ReWO6 [P4/mmm] (at p = 8 GPa) was studied in PBE, where its DOS near EF (about ±0.2 eV) equals 0.159 states/eV per atom.
SnNiCu2 [F-43m] was studied in PW91, where its DOS near EF (about ±0.2 eV) equals 0.371 states/eV per atom and its ⟨vF⟩ equals 8.675 10⁵ m/s.
NbHfSiO6 [Imm2] was studied in PBE, where its DOS near EF (about ±0.2 eV) equals 0.156 states/eV per atom.
CsCl-type PdTi was studied in PBEsol, where its DOS near EF (about ±0.2 eV) equals 1.536 states/eV per atom and its ⟨vF⟩ equals 3.614 10⁵ m/s.
MoN [P63/mmc] (+0.8% biaxial strain in the (0001) plane) was studied in LDA, where its DOS near EF (about ±0.2 eV) equals 0.405 states/eV per atom.
Within r2SCAN+rVV10, Mn3Te4 [R-3m] is found to have a DOS near EF (about ±0.2 eV) of 0.488 states/eV per atom, a spin polarization near EF of 46.60 % and a largest atomic spin magnetic moment of 3.601 μB.
Within PBEsol, rutile WO2 [P42/mnm] is found to have a DOS near EF (about ±0.2 eV) of 0.265 states/eV per atom.
Within PBEsol, CoNi2CuAl4 [Pmmm] is found to have a DOS near EF (about ±0.2 eV) of 0.472 states/eV per atom.
B2 AlRu [Pm-3m] (-1% uniaxial strain along [111]) was studied in LDA, where its DOS near EF (about ±0.2 eV) equals 0.746 states/eV per atom, its ⟨vF⟩ equals 5.840 10⁵ m/s, its E(ε) − E(0) equals 1.350 meV per atom and its uniaxial stress (tension positive) equals -3.619 GPa.
t-Bi2Pt was studied in PBEsol, where its DOS near EF (about ±0.2 eV) equals 0.420 states/eV per atom.
CdSnPbS3 [I4mm] was studied in PBEsol, where its DOS near EF (about ±0.2 eV) equals 0.047 states/eV per atom.
LuGe2 [Cmmm] (biaxial ε∥ = +1%, (100) plane) was studied in PBEsol, where its DOS near EF (about ±0.2 eV) equals 0.345 states/eV per atom, its E(ε) − E(0) equals 1.652 meV per atom and its average in-plane stress (tensile positive) equals 1.353 GPa.
Within r2SCAN+rVV10, AlNi2Sb [Pmn2_1] is found to have a DOS near EF (about ±0.2 eV) of 0.341 states/eV per atom.
Within LDA, HfSTe [P-6m2] is found to have a DOS near EF (about ±0.2 eV) of 0.537 states/eV per atom.
Within LDA, HfWTe4 [P3m1] (at p = 4 GPa) is found to have a DOS near EF (about ±0.2 eV) of 0.351 states/eV per atom.
Bi2GaTl [P4/mmm] (+0.8% axial strain in the [100] direction) was studied in PBE, where its DOS near EF (about ±0.2 eV) equals 0.471 states/eV per atom, its E(ε) − E(0) equals 0.184 meV per atom and its uniaxial stress (tension positive) equals 0.060 GPa.
Within LDA, Co2Pt2SiGe [P-6m2] is found to have a DOS near EF (about ±0.2 eV) of 0.732 states/eV per atom, a spin polarization near EF of -11.00 % and a largest atomic spin magnetic moment of 0.364 μB.
Hf2S2SeTe [P3m1] was studied in r²SCAN, where its DOS near EF (about ±0.2 eV) equals 0.360 states/eV per atom.
Within PBE, TiN [Fm-3m] (on the lattice of HfN) is found to have a DOS near EF (about ±0.2 eV) of 0.574 states/eV per atom, a ⟨vF⟩ of 5.546 10⁵ m/s, a modulus of rigidity (Hill average) of 95.57 GPa, a Young's modulus (Voigt–Reuss–Hill average) of 220.6 GPa, a C11 of 187.8 GPa and a C12 of 65.46 GPa. Experimentally, unstrained TiN (cubic, Fm-3m) has a shear modulus of 192 GPa and a Young's modulus of 370 GPa.
Within PBE, MgCu2SiO4 [P-3m1] (at 4 GPa) (remark: doubtful) is found to have a DOS near EF (about ±0.2 eV) of 0.315 states/eV per atom.
Within PBEsol, Al2GaPt2 [P3m1] (constrained to the Ni2GaAl2 lattice) is found to have a DOS near EF (about ±0.2 eV) of 0.156 states/eV per atom.
Ni3PtGeSi3 [Pm] (biaxial ε∥ = +1.2%, (001) plane) was studied in PBE, where its DOS near EF (about ±0.2 eV) equals 0.298 states/eV per atom, its E(ε) − E(0) equals 2.870 meV per atom and its average in-plane stress (tensile positive) equals 2.827 GPa.
Na6CS [R-3m] was studied in PBEsol, where its DOS near EF (about ±0.2 eV) equals 0.161 states/eV per atom.
Within rev-vdW-DF2, SnGe2C [R3m] is found to have a DOS near EF (about ±0.2 eV) of 0.063 states/eV per atom.